DFT results

With B3LYP-D4/C-PCM, we obtain for the second transition state in the aqueous cleavage of the Sn-O bond of Sn(OH)3-OSn(OH)3 (a cluster model of SnO2) by F⁻ (4 further explicit waters, etchant at 1 mol/L, a path on which the metal first binds the new group; at this point: 2 H transfers) a length of the Sn–O bond to the leaving group of 2.348 angstrom and an unsigned wavenumber of the imaginary mode of 526 cm^-1.
Calculations on a substitutional magnesium atom in cubic Al (Fm$\bar{3}$m) with PBEsol + defect scattering theory yield a residual resistivity increase per at.% of defects, dilute limit of 0.457 μΩ cm per at.%.
With DFT-HSE06, we obtain for argon at an interstitial site in Si (neutral charge state) an argon–silicon distance for the 4 closest silicon neighbors of 2.52 angstrom, an Ar–Si stretching force constant for the 4 nearest Si neighbors of 4.6 eV/Å², a d(Ar–Si) for the 5th–10th nearest Si atoms of 2.80 angstrom and a k$_{stretch}$(Ar–Si) for the 5th–10th nearest Si of 3.0 eV/Å².
With transition-state theory on optB88-vdW//r2SCAN+rVV10, we obtain for trichloro(cyclopentadienyl)hafnium adsorbed on pristine Mo(110) (cell footprint 1.12 nm², gas pressure set to 10 Pa) (remark: not checked against measurements; the adsorbed molecule has a nearly broken bond) a lg θ$_{eq}$ for molecular adsorption at 250 °C, with no reactions considered of 0.0.
Calculations on an O atom (bonded to 1 In, 1 Ga and 2 Zn at 1.88 to 2.18 Å) in amorphous InGaZnO_x (In/Ga/Zn molar ratio 1/3/2) (defect-free, melt-quenched sample 5) with r2SCAN with semicore states (remark: such values missed their lab check; a learned potential made the glass) yield a ¹⁷O quadrupolar coupling constant C_Q of 2.44 MHz.
With PBE0-D3(BJ)/SMD//B3LYP-D4, we obtain for the splitting of the silicon–hydrogen bond of Si(SiH$_3$)$_3$–H (a cluster mimicking silicon) by HCl dissolved in water (explicit solvation by 3 extra waters, 1 molar etchant in preassociated form, direct channel, not via an adduct) (remark: this method missed its lab check; the change with temperature is unreliable) a log10 of the per-bond transition state theory rate in s⁻¹ at 80 °C with 1 M preformed etchant complex of -2.7.
Calculations on an O atom (neighbours Ga at 1.87 Å (which has 4 O), Ga at 1.95 Å (6 O), Zn at 2.06 Å (4 O), Zn at 2.08 Å (4 O); 3.28 Å from the defect) at an O vacancy (charge +1; the missing O was bonded to 2 Ga and 1 Zn; nearest metals Zn at 1.8 Å, Ga at 1.9 Å, Ga at 2.3 Å, Zn at 2.8 Å and Ga at 3.4 Å) in a-GaZnO (Ga:Zn = 1:2) with DFT-r2SCAN (remark: a learned potential made the glass; it may ionize in a larger cell; this form is never the stable one in HSE06) yield a s-channel spin population in the atom's projector augmented-wave sphere of 0.004 electrons and a p spin population ρ$_p$ inside the atom's PAW sphere of 0.031 electrons.
Calculations on an atomic S adsorbate on the (111)-oriented surface of cubic Ni (Fm$\bar{3}$m) (vicinal (332) face without reconstruction, 11.3 Å terraces separated by close-packed B ledges (triangular microfacets), one S per 7.3 Å of ledge, occupying an fcc hollow at the centre of the terrace and bonding to 3 terrace Ni) with r2SCAN+rVV10 on rescaled PBEsol geometries yield a local magnetic moment on S of 0.1 μB.
Calculations on an isolated Ge⁰–Ag⁰ atom pair (putative electronic ground state) with scalar-relativistic r2SCAN yield an energy gap between the two lowest electronic configurations found at 1.8 Å of 0.42 eV, an energy gap between the two lowest electronic configurations found at 2 Å of 0.56 eV and an energy gap between the two lowest electronic configurations found at 2.2 Å of 0.64 eV.
Calculations on splitting of chemisorbed Ir(C$_2$H$_4$) into a iridium adatom and adsorbed C$_2$H$_4$ on Ir(211) with harmonic transition-state theory on optB88-vdW//rev-vdW-DF2 (remark: the same calculation in rev-vdW-DF2 missed its lab check on barriers) yield a log10(k$_f$/s⁻¹) at 200 °C of 5.2, a log10(k$_f$/s⁻¹) at 300 °C of 6.5, a log10(k$_f$/s⁻¹) at 400 °C of 7.3 and a log10 of the reverse reaction rate per site in s⁻¹ at unit coverages and 300 °C of 7.3.
Calculations on a Zn atom (bonded to 4 O at 1.92 to 2.11 Å) in a-InZnO (In:Zn = 1:1) (defect-free, melt-quenched sample 1) with DFT-r2SCAN (remark: such values missed their lab check; a learned potential made the glass) yield a ⁶⁷Zn quadrupole coupling constant (C_Q) of 24.1 MHz and an asymmetry parameter η of the electric field gradient tensor of 0.39.
Calculations on the reaction La(TMEDA)* + 3 Cl* → La vacancy + LaCl3(TMEDA)(g) (TMEDA = tetramethylethylenediamine) at a top La atom (originally bonded to 8 Cl) on LaCl3(10-10) (1.96 nm² cell) with rev-vdW-DF2//r2SCAN+rVV10 (remark: not checked against measurements; a state may be metastable) yield an etch product desorption energy of 3.52 eV.